Simulation summary

compound; symmetry; method; Hill shear modulus [GPa]; Young's modulus (Voigt–Reuss–Hill average) [GPa]; max. Γ phonon freq. (computed cell) [1/cm]; formation energy referenced to the P2/m phases of RhPtAg and PdRhAg [meV/atom]; Poisson's ratio (Voigt–Reuss–Hill average); polycrystalline longitudinal sound velocity [km/s]
PdRh₂PtAg₂; C2/m, No. 12; MACE-MPA-0 (machine-learned potential); 57.57; 153.7; 200.3; -4.109; 0.335; 4.276